Simulation summary

With ωB97M-V//ωB97X-D3(BJ), we obtain for gaseous SiMeI (name: iodo(methyl)silicon) a change in the cation's energy on relaxing from the neutral's geometry of -0.37 eV and a change in the anion's energy on relaxing from the neutral's geometry of -0.20 eV.